Simulation summary

At the AM05 level, intermetallic InAl₃Bi₄ [Cm, monoclinic] shows a formation energy of 0.11 eV/atom.

At the MACE-MPA-0 (machine-learned potential) level, CoB [Pnma] (+3% biaxial strain in the (010) plane) shows a lowest optical phonon at the zone centre (negative if imaginary) of 152.0 cm⁻¹.

At the GGA-PBEsol level, gold silver tin antimonide (Au₂Ag₂SnSb) [I4mm, tetragonal] shows a bulk modulus of 102 GPa.

At the HSE level, intermetallic Mn₂FeZn [P4/mmm, tetragonal] (remark: doubtful: it relaxed to a cell whose proportions differ from the given one's by over 8%) shows a density of states within about 0.2 eV of the Fermi level of 0.264 states/eV per atom, a spin polarisation near the Fermi level of -1.57 % and a largest spin moment on one atom of 4.134 μB.

According to PET-OMAD-S (machine-learned potential), Ag1 As2 Ga3 Se2 [P4̄m2, tetragonal] has an elastic constant C44 of 34.41 GPa, a Poisson's ratio (Hill average) of 0.301, a longitudinal speed of sound in a polycrystal of 4.211 km/s, a transverse speed of sound in a polycrystal of 2.245 km/s and an elastic Debye temperature of 260.6 K.

At the SevenNet-l3i5 (machine-learned potential) level, hexagonal Pd₂Ge [P6̄2m, hexagonal] shows a volume of 15.5 Å³/atom.

According to optB88-vdW, intermetallic TiHfNiAu [P4mm, tetragonal] has a volume of 16.5 Å³/atom.

As measured, MgSe (Fm-3m) has a = 5.462 Å (rock salt) and a density of 4.21 g/cm³ (rock salt). According to r²SCAN, B1 MgSe has a lattice constant a of 5.464 Å, a density of 4.205 g/cm³, a mean distance to the nearest neighbour of 2.732 Å and a mean distance from Se to its 6 nearest neighbours of 2.732 Å.